Zn6SeS2Te3 [P31m], under biaxial strain of +0.8% in the (0001) plane / PBEsol (remark: without LO-TO splitting) / maximum zone-center phonon frequency (no LO-TO splitting): 299 cm⁻¹
rocksalt vanadium carbide [Fm-3m] / GFN1-xTB (tight binding) (remark: without LO-TO splitting) / maximum zone-center phonon frequency (no LO-TO splitting): 434 cm⁻¹
niobium diselenide, 2D sheet / PBE (remark: without LO-TO splitting) / maximum zone-center phonon frequency (no LO-TO splitting): 285 cm⁻¹
Ga2In2P3Sb [Amm2] / PBEsol (remark: without LO-TO splitting) / maximum zone-center phonon frequency (no LO-TO splitting): 328 cm⁻¹
Hf2CaBaO6 [Pmm2], in the unit cell of BaCaTi2O6 / PBE (remark: without LO-TO splitting) / maximum zone-center phonon frequency (no LO-TO splitting): 923 cm⁻¹
Ni2Co2GeSi3 [Pm] / MACE-MPA-0 (machine-learned potential) (remark: without LO-TO splitting) / maximum zone-center phonon frequency (no LO-TO splitting): 364 cm⁻¹
Pd2SeTe [P-6m2], (0001) in-plane biaxial strain of +2%, no out-of-plane cell relaxation / PET-MAD-S 1.6 (machine-learned potential) (remark: without LO-TO splitting) / maximum zone-center phonon frequency (no LO-TO splitting): 161 cm⁻¹
ZrMg2O4 [Fd-3m] / r2SCAN (remark: without LO-TO splitting) / maximum zone-center phonon frequency (no LO-TO splitting): 774 cm⁻¹
NbTaLi2O6 [C2] / SevenNet-l3i5 (machine-learned potential) (remark: without LO-TO splitting) / maximum zone-center phonon frequency (no LO-TO splitting): 736 cm⁻¹
CaSrZr2O6 [Amm2] / SevenNet-0+D3(BJ) (machine-learned potential) (remark: without LO-TO splitting) / maximum zone-center phonon frequency (no LO-TO splitting): 789 cm⁻¹
In4As3P [P-43m], (001) in-plane biaxial strain of +2.4%, no out-of-plane cell relaxation / PBE (remark: without LO-TO splitting) / maximum zone-center phonon frequency (no LO-TO splitting): 260 cm⁻¹
In3P2As [I-4m2] / vdW-DF2 (remark: without LO-TO splitting) / maximum zone-center phonon frequency (no LO-TO splitting): 281 cm⁻¹
WSiAs [P4/nmm] / BLYP (remark: without LO-TO splitting) / maximum zone-center phonon frequency (no LO-TO splitting): 392 cm⁻¹
Ti2ZrHfO8 [Pmm2], uniaxially strained by +3.6% along [001], zero transverse strain / MACE-MPA-0+D3(BJ) (machine-learned potential) (remark: without LO-TO splitting) / maximum zone-center phonon frequency (no LO-TO splitting): 617 cm⁻¹
GeSnSTe [R3m] / MACE-MPA-0 (machine-learned potential) (remark: without LO-TO splitting) / maximum zone-center phonon frequency (no LO-TO splitting): 199 cm⁻¹
Ti3WN4 [P-3m1] / PET-OMAD-S (machine-learned potential) (remark: without LO-TO splitting) / maximum zone-center phonon frequency (no LO-TO splitting): 629 cm⁻¹